Computed values

Within r2SCAN, a neutral Sr-site vacancy (18-fold site) in Pt5 Sb1 Sr1 (space group P-1, #2) (calculated in a cell of 42 atoms) is found to have a density of states within about 0.4 eV of the Fermi level of 0.592 states/eV per atom. Within vdW-DF-cx, In1 Ir7 (space group Fm-3m, #225) is found to have a density of states within about 0.4 eV of the Fermi level of 0.833 states/eV per atom.